{"compound": "Pb2HfRuO6", "space_group": "Fm-3m", "system": "+2.25% uniaxial strain along [110]", "method": "MACE-MPA-0 (machine-learned potential)", "ΔE vs. the undeformed cell [meV/atom]": 3.165, "σ_uniaxial (tensile > 0) [GPa]": 3.319}
{"compound": "orthorhombic Ti2NbVN4", "space_group": "Pmmm", "system": "(001) plane strained biaxially by -2%", "method": "PET-OMAD-S (machine-learned potential)", "ΔE vs. the undeformed cell [meV/atom]": 12.13, "average in-plane stress (tensile positive) [GPa]": -10.33}
{"compound": "PdAuAg6", "space_group": "P4/mmm", "system": "-2.4% biaxial strain in the (001) plane, other dimensions held", "method": "MACE-MPA-0 (machine-learned potential)", "ΔE vs. the undeformed cell [meV/atom]": 14.23, "average in-plane stress (tensile positive) [GPa]": -5.828}
{"compound": "orthorhombic WTiO4", "space_group": "Pmn2_1", "system": "+1.2% [010]/[001] shear strain", "method": "PET-MAD-S 1.6 (machine-learned potential)", "ΔE vs. the undeformed cell [meV/atom]": 1.213, "shearing stress [GPa]": 3.022}
{"compound": "B1 LiCl", "system": "uniaxial [001] strain of +0.8%", "method": "PET-OMat-S (machine-learned potential)", "ΔE vs. the undeformed cell [meV/atom]": 0.131, "σ_uniaxial (tensile > 0) [GPa]": 0.295}
{"compound": "BaPbNb2O6", "space_group": "P4mm", "system": "-1% biaxial strain in the (001) plane", "method": "DFT-PBEsol", "remark": "doubtful", "ΔE vs. the undeformed cell [meV/atom]": 3.786}
{"compound": "Li2TaNbO6", "space_group": "R-3", "system": "+3% biaxial strain in the (0001) plane", "method": "MACE-MPA-0 (machine-learned potential)", "ΔE vs. the undeformed cell [meV/atom]": 14.43, "average in-plane stress (tensile positive) [GPa]": 6.641}
{"compound": "rhombohedral ScInN2", "space_group": "R-3m", "system": "(0001) plane strained biaxially by +1%", "method": "DFT-PBEsol", "ΔE vs. the undeformed cell [meV/atom]": 3.195, "average in-plane stress (tensile positive) [GPa]": 4.247}
{"compound": "orthorhombic Ta3NbO10", "space_group": "Amm2", "system": "+1.6% (001) biaxial strain, out-of-plane dimension fixed", "method": "DFT-PBEsol", "ΔE vs. the undeformed cell [meV/atom]": 4.739, "average in-plane stress (tensile positive) [GPa]": 3.052}
{"compound": "cubic Al3GaAs4", "space_group": "P-43m", "system": "+4.5% (111) biaxial strain, out-of-plane dimension fixed", "method": "PBEsol+D3(BJ)", "remark": "doubtful: it includes the strain energy of another functional's geometry", "ΔE vs. the undeformed cell [meV/atom]": 95.85}
{"compound": "matlockite-type BaFI", "space_group": "P4/nmm", "system": "-0.75% uniaxial strain along [110]", "method": "DFT-PBEsol", "ΔE vs. the undeformed cell [meV/atom]": 0.266, "σ_uniaxial (tensile > 0) [GPa]": -0.371}
{"compound": "orthorhombic ZrTiO4", "space_group": "Cmmm", "system": "uniaxial [001] strain of -1.5%", "method": "rigid-ion Morse (force field)", "ΔE vs. the undeformed cell [meV/atom]": 2.844, "σ_uniaxial (tensile > 0) [GPa]": -5.243}